crystal  space group  case  theory  remark  result
gamma-TiH  P4₂/mmc  structure optimized with r2SCAN  HSE06 + Boltzmann transport with a constant relaxation time  the same calculation in r2SCAN missed its lab check on Hall coefficients for a constant mean free path; the lattice has imaginary phonons at 295 K in one or more functionals; a component's sign depends on the scattering that is assumed; so anisotropic that a polycrystal's value can lie far from the mean  ordinary R_H (B ∥ a, B → 0, 295 K) 0.957 ×10⁻¹⁰ m³/C; ordinary Hall resistivity per unit field ρ_H/B at 295 K for weak B along c (negative for electron-like conduction) 4.58 ×10⁻¹⁰ m³/C; direction-averaged ordinary low-field Hall coefficient R_H at 295 K (negative for electrons) 2.16 ×10⁻¹⁰ m³/C
beta-Si₃N₄  -  point defect V_Si, net magnetization 1 μB (q = -1), 0 μB (q = -2)  DFT (r2SCAN)  such values missed their lab check  effective phonon energy ħΩ in charge state -1, along the -1/-2 configuration coordinate 48 meV; energy released on relaxing charge state -2 from the equilibrium geometry of charge state -1 to its own 0.87 eV; Huang–Rhys factor for lattice relaxation after the charge-state change -1 → -2, evaluated in charge state -2 14; effective phonon energy ħΩ in charge state -2, along the -1/-2 configuration coordinate 55 meV; photoluminescence linewidth at 0 K for recombination of a conduction-band electron with the defect in charge state -1 0.62 eV
wurtzite AlN with substitutional Be (4.17% of cations) and substitutional O (4.17% of anions)  -  fully relaxed Al₄₆Be₂N₄₆O₂ supercell, one special quasi-random structure  r²SCAN+rVV10  not checked against measurements  lattice parameter a 3.097 Å; c-axis lattice constant 4.950 Å
CCCHO* + O* → CCCO* + OH* on Rh(211)  -  -  rev-vdW-DF2  -  length of the breaking C-H bond in the transition state 1.50 Å; r(H···O) of the newly forming bond in the transition structure 1.13 Å; ν_imag of the transition state (magnitude, slab frozen) 829 1/cm; q_ads(TS), net Bader charge -1.28 e; zero-point energy correction to the forward activation energy -0.16 eV
6.9 O atoms per nm² between two hcp Ru(101̄0) crystals  -  layers listed bottom to top, close-packed directions aligned  DFT (PBEsol)  the same calculation in r2SCAN missed its lab check; an idealized interface; the parted faces rebuild  interface-stack work of separation, weakest plane 4.29 J m⁻²
free-standing (110) slab of polar orthorhombic (Pca21) HfO₂ with 8 cation layers  -  polar axis ∥ c, surface O-to-F exchange (2 F per O) at a coverage of 1 exchanged O per 36 Å² on each face  one-shot HSE06 on r²SCAN+rVV10 orbitals and geometries  not checked against measurements; the k-mesh can miss a band edge  average ionization potential of the two surfaces 8.91 eV; average electron affinity (EA) of the top and bottom surfaces 2.89 eV; calculated electronic band gap (counting any surface states) 6.02 eV
surface reaction CH₃OH_ads → CH₃O_ads + H_ads on RhAl(110), Al/Rh termination  -  -  harmonic transition-state theory on optB88-vdW//rev-vdW-DF2  the same calculation in rev-vdW-DF2 missed its lab check on barriers  log10(k_f/s⁻¹) at 200 °C 9.1; log10(k_f/s⁻¹) at 300 °C 9.7; log10(k_f/s⁻¹) at 400 °C 10.2; log10 of the backward rate constant in site⁻¹ s⁻¹ at 300 °C and unit coverages 3.2; common logarithm of the reaction probability per molecule striking the surface from the gas at 300 °C -0.4
wurtzite Al0.75Sc0.25N with Ga on 8.33% of the cation sites  -  (0001) film at -1% biaxial strain, one quasi-random Al32Sc12Ga4N48 cell, uniform polarization reversal through the layered hexagonal structure  r²SCAN+rVV10  -  transition-state cell volume normalised by the number of cation sites 20.13 Å³; c/a (TS) 1.430; calculated electronic band gap (at the transition state) 2.17 eV
gas-phase dissociative electron attachment e⁻ + CuCp(thf) → Cu(thf) + Cp⁻  -  thf: tetrahydrofuran  B2GP-PLYP-D3(BJ)//ωB97X-D3(BJ)  not checked against measurements  thermodynamic threshold energy at 0 K 1.39 eV
epsilon-Cu3Sn  Pmmn  with the a axis shorter than b  r²SCAN + Boltzmann transport  this method missed its lab check  a-axis electron mean free path at 295 K, ρλ/ρ_ph 17.6 nm; electron mean free path λ along b at 295 K, from the ρλ product and the phonon-limited resistivity 15.3 nm; electron mean free path λ along c at 295 K, from the ρλ product and the phonon-limited resistivity 14.9 nm; current-weighted electron mean free path along the a axis at 295 K 18.5 nm; current-weighted average electronic mean free path in the b direction at 295 K 16.0 nm; current-weighted electron mean free path along the c axis at 295 K 15.7 nm
neutral As atom interacting with a neutral Ta atom in vacuum  -  lowest state found, referenced to the free atoms  scalar-relativistic Hartree-Fock  not checked against measurements; lacks spin-orbit coupling, which matters here  interatomic potential energy U(r) at r = 1.6 Å 14.37 eV; interatomic potential energy U(r) at r = 1.8 Å 4.852 eV; interatomic potential energy U(r) at r = 2 Å 0.875 eV; interatomic potential energy U(r) at r = 2.2 Å -0.589 eV
amorphous InGaZnO4  -  O atom (bonded to 1 In, 1 Ga and 1 Zn; 2.52 Å from the defect) at interstitial H (charge +1; as a hydroxyl; nearest metals Ga at 2.3 Å, Zn at 2.5 Å, Zn at 2.5 Å, In at 2.6 Å and Zn at 2.7 Å)  HSE06 on r²SCAN geometries  such values missed their lab check; a learned potential made the glass  ¹⁷O NMR quadrupolar coupling parameter C_Q 5.37 MHz